Computed values

* SrGa$_2$O$_4$ [P2$_1$/c], Cl on the O site, site 4e at 0.19 0.72 0.42: r2SCAN with HSE06 band edges (remark: further charges may be stable) number of unpaired electrons per defect of charge +1 0.00, number of unpaired electrons per defect of charge 0 1
* antiperovskite Sc3InN [Pm-3m], (110) surface, ending in 2 Sc over ScInN: r2SCAN WF 2.91 eV
* ordered Hf$_{0.875}$Zr$_{0.125}$O$_2$ (112) surface [I-4m2], top layer half a plane of O, then half a plane of Hf, half a plane of O and 4 O: r2SCAN outward displacement of the outermost O atoms relative to the slab centre -0.19 Å
* Ag$_2$CdSnSe$_2$S$_2$ [Fmm2], vacancy on the Cd sublattice: r2SCAN+rVV10 with HSE06 band edges number of unpaired electrons per defect of charge 0 0.00, number of unpaired electrons per defect of charge -1 1, number of unpaired electrons per defect of charge -2 0.00